Compound	Symmetry	Case	Theory	Result
germanium ditelluride (GeTe$_{2}$)	P$\bar{3}$m1	fixed PtTe$_{2}$ cell	WC	density of states within about 0.2 eV of the Fermi level 0.491 states/eV per atom; mean Fermi velocity 11.79 10⁵ m/s
ZrNi$_{2}$Si$_{2}$	I4/mmm	under biaxial strain of +2.4% in the (001) plane	HSE06	density of states within about 0.2 eV of the Fermi level 0.342 states/eV per atom; energy relative to the unstrained cell 9.792 meV/atom; mean in-plane stress, positive in tension 4.685 GPa
CdY2Ag	P4/mmm	-	WC	density of states within about 0.2 eV of the Fermi level 0.994 states/eV per atom; mean Fermi velocity 2.763 10⁵ m/s
CoAuSn$_{4}$	P4/mmm	-	HISS	density of states within about 0.2 eV of the Fermi level 0.377 states/eV per atom
Ga$_{5}$NAs$_{4}$	Imm2	-	r2SCAN	density of states within about 0.2 eV of the Fermi level 0.013 states/eV per atom
Li3Te2	P4mm	-	HSE06	density of states within about 0.2 eV of the Fermi level 0.312 states/eV per atom
Zr₂SSeTe₂	P3m1, #156	under uniaxial strain of +0.8% in the [112̄0] direction	LAK	density of states within about 0.2 eV of the Fermi level 0.433 states/eV per atom
TaAu	P4/nmm	-	SCAN	density of states within about 0.2 eV of the Fermi level 0.974 states/eV per atom; mean Fermi velocity 3.015 10⁵ m/s
TiMoGe	Pmm2	fixed TiNbGe cell	rSCAN	density of states within about 0.2 eV of the Fermi level 0.511 states/eV per atom
ScMo5	Cmmm	-	r2SCAN	density of states within about 0.2 eV of the Fermi level 0.543 states/eV per atom
PdNb$_{2}$S$_{4}$Se$_{2}$	C2/m	-	HSE12s	density of states within about 0.2 eV of the Fermi level 0.144 states/eV per atom
BaY	Pmmn	-	PBEsol	density of states within about 0.2 eV of the Fermi level 1.566 states/eV per atom; mean Fermi velocity 2.234 10⁵ m/s; Drude plasma energy (mean over directions) 2.790 eV; resistivity times mean free path, ρλ (mean over directions) 18.18 10⁻¹⁶ Ω m²